First-principles data

## In2 Mg2 Te5 in P-3m1, #164
r2SCAN+rVV10 results
energy offset between the first and second valence bands: 0.00 eV